DFT results

V2OH2F2 in C2/c, +2.4% shear strain between [010] and [001] by HSE06 (remark: doubtful) -> hole effective mass (harmonic mean over directions) 4.380 m₀